AlScBi₂O₆ (space group P4/mmm, #123), under 1.5 GPa | PBEsol | relative volume change -0.814 %
SnIn₂Ag (space group Cmmm, #65) | LDA | average volume per atom 22.5 Å3/atom